Within PBEsol ΔSCF on r²SCAN+rVV10 geometries, a surface Al atom (bonded to 3 N, and to Co of the adsorbate; level with the adsorbate-free surface's top heavy atom) beside intact adsorbed CoCp(CO)2 on clean (10-10) surface of AlN (at a coverage of 1.08/nm²) (remark: its lab check passed, but had no case like this; its calibration, in a metal, may not carry over) is found to have a core-level Al 2p3/2 binding energy (from the vacuum level of the adsorbate-free surface, calibrated to one measured line) of 77.77 eV.